We ran r2SCAN+rVV10 on RbEuS₄ [P4/nbm] and found that its formation enthalpy is -1.3 eV atom⁻¹.

We ran r2SCAN on YNbCo4B4 [P4/mmm] and found that its formation enthalpy is -0.5 eV atom⁻¹.